First-principles data

We ran r²SCAN+U on FeAlTiO5 (C2/m) and found that its formation enthalpy is -2.77 eV/atom.